| crystal | space group | system | functional | remark | result |
|---|---|---|---|---|---|
| wurtzite-structure AlN containing 8.33 at.% calcium and 8.33 at.% tin relative to total cations | - | zero external stress, single Al40Ca4Sn4N48 SQS cell, concerted ferroelectric switching via layered hexagonal geometry | r²SCAN | the same calculation in r2SCAN+rVV10 missed its lab check; real films switch at far lower fields | forward-switching intrinsic E_c, from the steepest gradient of the energy–polarization path 30.0 MV/cm; backward intrinsic coercive field (maximum-slope estimate from the switching path) 28.6 MV/cm |
| initially adsorbate-free anatase TiO2(001) with 5.5 × 10¹⁴ O atoms/cm² replaced, 2 F for each O | - | reaction O(surface) + 2 HF(g) → 2 F(surface) + H2O(g), in-plane supercell area: 1.28 nm2 | r2SCAN+rVV10 | not checked against measurements; the starting surface has a lower form | mean differential reaction energy over the range from zero to this coverage -2.07 eV; mean differential reaction energy over the coverage step from 3.1 per nm² to this coverage -1.51 eV |
| clean gold (111) surface | - | ordered monolayer of the amine C4H11N (R-NH2 → RNH2*, R = butyl), grafting density 3.92 molecules/nm², 2 per simulation cell | rev-vdW-DF2 | this kind of calculation missed its lab check; such changes were mostly too negative; without the herringbone reconstruction; not every molecule is bonded to the surface | work function shift relative to the uncoated surface -1.85 eV |
| reaction RuCp2* → Ru(Cp)* + (Cp)* on Ru(0001) precovered with 3.8 CO per nm² | - | periodic surface cell of 1.59 square nanometres | RPBE//rev-vdW-DF2 | the saddle is mainly another motion than the bond's breaking; the reactant is unbound in this method, so this means little | reaction barrier measured from the adsorbed reactant 1.52 eV |
| polar o-phase of ZrO2 (Pca2₁) | - | (101) film, -1% biaxial strain, lowest-barrier unconstrained switching path found, 32 f.u. | r2SCAN+rVV10 | - | volume per cation at the transition state 33.69 Å^3; calculated electronic band gap (at the transition state) 4.80 eV |
| melt-quenched amorphous InGaZnO4 (quench rate 270 K/ps) | - | O atom (neighbours Zn at 1.92 Å (which has 4 O), Zn at 2.08 Å (4 O), In at 2.16 Å (5 O), In at 2.28 Å (5 O); 3.24 Å from the defect) at an O vacancy (charge +2; the missing O was bonded to 1 In, 1 Ga and 1 Zn; nearest metals In at 2.6 Å, Zn at 2.7 Å, Zn at 2.8 Å, Ga at 2.9 Å and In at 3.1 Å) | LAK with a full core hole on r2SCAN geometries | such values missed their lab check; a learned potential made the glass; includes a lasting rearrangement of the glass | O K-edge XANES onset shift (same atom, with defect minus without) 0.32 eV; defect-induced shift of the same atom's O K-edge absorption centroid -0.13 eV |
| a bilayer of GaSe-type GaInS2 (S-In-Ga-S from the bottom) on PtSe2 in AbC BccB stacking | - | sites lettered from the bottom, anions in capitals, strained to a common lattice | optB86b-vdW | not checked against measurements | valence band maximum with respect to the top-surface vacuum level -5.446 eV; conduction band edge with respect to the vacuum level above the slab -4.311 eV |
| fcc-Ag Σ3 (111)/[1-10] STGB | - | bicrystal model of 12 sites under tension normal to the boundary plane, in-plane strain held at zero, 0 K, min. width 2.9 Å, boundary-to-boundary distance 14 Å, 450 eV basis cutoff | PBEsol | not checked against measurements; usually a few % past an instability | ideal tensile strength (maximum normal stress) 15.5 GPa |
| amorphous Si3N4 with 4.3 F and 4.3 NH per nm² | - | etch step (*N)2(*NH)SiF + HF(g) + NH3(g) → (*N)(*NH)SiF2 + *NH + NH3(g) (HF breaking the Si-N back bond (to *N), with NH3 as the proton's relay), at the Si that starts bonded to F at 1.59, N at 1.69, N at 1.80 and N at 1.84 Å, whose 1.84 Å bond breaks, 1.16 nm² cell | r2SCAN+rVV10 | this method missed its lab check on barriers; its edge-sharing tetrahedra may be unusually reactive; one patch of a glass that a learned potential made; one site of one small amorphous model; the surface is metastable, as it has a lower form | activation barrier relative to the adsorbed reactants 0.36 eV; barrier height relative to the separated reactants -1.10 eV; reverse activation barrier with respect to the adsorbed final state 1.69 eV; overall energy barrier (largest increase from any state to a subsequent one, including desorption) 0.50 eV |
| monoclinic P21/c Hf0.5Zr0.5O2 with 3.12% anion-site N doping and 1.56% of O sites vacant for charge compensation | - | polar-phase (001) in-plane lattice, ε_∥ = -2%, this phase in its lowest-energy epitaxial orientation, single quasirandom Hf16Zr16O61N2 supercell | r2SCAN+rVV10 | - | effective coordination number of hafnium 6.5; average first-shell bond length of Hf 2.106 Å; effective coordination number of zirconium 6.6; average first-shell bond length of Zr 2.123 Å; effective coordination number of oxygen 3.4; average first-shell bond length of O 2.114 Å |
| MoP | #187 | Li_i migration | optB86b-vdW on r2SCAN geometries | not checked against measurements | migration energy along [001] 2.13 eV; upper bound on the barrier to 3D long-range migration, E_m 3.29 eV; dissolution energy of Li at the rate-limiting saddle point (reference: bulk lithium) 3.94 eV |
| α-cristobalite SiO2(101) surface with 4.9 single silanol groups per nm² | - | band of the bend of OH bonded to Zr (2 modes per cell) at the reacting site before the step Zr-O-H* + Hf(NMe2)4 → Zr-O-Hf(NMe2)3* + HNMe2 (earlier: ZrCl4 binds at O-H and loses Cl as HCl, then H2O replaces the grafted group's Cl with OH, releasing HCl (three times)), slab model with a cell area of 1.6 nm² | rev-vdW-DF2 | such values missed their lab check in r2SCAN+rVV10; less sure, as it couples to atoms that were held | intensity-weighted mean harmonic frequency 625 1/cm |
| Ni_W with an adjacent S vacancy in freestanding single-layer 2H-WS2 | - | - | r2SCAN+rVV10 + spin-orbit coupling | such values missed their lab check | (-1/-2) level relative to the valence band maximum 2.29 eV; (-1/-2) level's depth below the conduction band minimum -0.58 eV; charge-state transition energy E(-1/-2) on the absolute vacuum scale -3.43 eV |
| 2H-MoSe2 (P63/mmc) with a substitutional Si_Se density of 6.7×10²⁰ cm⁻³ (2.08% of the Se sublattice) | - | bulk layered structure, periodically repeated neutral impurities, r2SCAN+rVV10 lattice of the pure host, spin-orbit coupling not included | LAK on r2SCAN+rVV10 geometries | not checked against measurements | valence-band shift ΔE_v relative to the undoped crystal, aligned at the host cores -0.053 eV; unfolded spectral weight of the valence band maximum 89 %; percentage contribution of silicon to the valence band maximum (VBM) 1.1 %; shift of the conduction band minimum on doping, referenced to the host atomic cores 0.017 eV; spectral weight retained by the conduction band edge 95 %; atom-projected weight of Si at the conduction band edge E_C 0.1 % |
| rutile SnO2 | #136 | indium–nitrogen complex (InSn–NO), charge +3, spin 1/2, about C1 symmetry, nucleus: Sn with 6 O at 2.02 to 2.24 Å, 3.1 Å from the atom with the most spin | DD-PBE0 on HSE06 geometries | - | integrated spin magnetization in the atom's Voronoi volume 0.008 electrons |
| perovskite CaTiO3 with 1 Ca replaced by Na and 1 Ti by Ta in a supercell of 8 formula units | - | one SQS supercell relaxed to zero stress, P1 symmetry, pseudocubic a ≤ b ≤ c | r2SCAN+rVV10 | this method missed its lab check; the perovskite cell's tilts and polarity may come from its cation order; the cell is polar, so this may be a frozen ferroelectric's response; its force constants are noisier than usual | ω_soft (E ∥ a) 94 1/cm; frequency of the soft mode polarized along b 49 1/cm; polar soft-mode frequency ω_SM along c 206 1/cm; fraction of the a-axis ionic permittivity due to the soft mode 0.29; ratio of the soft-mode dielectric strength to the ionic permittivity along b 0.70; relative contribution of the soft mode to the lattice dielectric constant along c 0.19 |